DFT results

| compound | system | functional | remark | shortest F–Li separation, defect charge +3 [Å] | shortest F–Li separation, defect charge +2 [Å] | shortest F–Li separation, defect charge +1 [Å] |
|---|---|---|---|---|---|---|
| ferroelectric TaLiO₃ | Fᵢ defect | r²SCAN | the guest may have taken a host atom's site | 2.05 | 2.06 | 2.04 |